## monolayer BiOBr on MoSi2(110)
r2SCAN+rVV10 with HSE06 band edges results
remark: this method failed a lab check: a barrier's change between two contacts, against spectra
hole barrier: 3.686 eV

## film of crystalline PdTa on amorphous HfO2, interfacial oxygen 7 nm⁻²
r2SCAN with HSE06 band edges results
remark: a learned potential made the glass; doubtful
hole barrier: 3.477 eV

## film of crystalline AlCr on amorphous ZrO2, interfacial oxygen 2 nm⁻²
r2SCAN with HSE06 band edges results
remark: a learned potential made the glass; doubtful
hole barrier: 4.05 eV

## amorphous Tm0.9Ga0.1O1.5/GaN interface
r2SCAN with hybrid band edges results
remark: a learned potential made the glass; 4f levels left out
hole barrier: 1.292 eV